With PBEsol at r2SCAN's lattice, we obtain for a H interstitial (H_i) in cubic Y2O3 (q = -1, point group C3) a mean H–Y distance (defect H to 4 Y neighbours) of 2.308 Å.